With rev-vdW-DF2, we obtain for CH3F_ads on rhodium (100) a C-H bond length within the adsorbate of 1.10 Å and a C-F bond length within the adsorbate of 1.42 Å.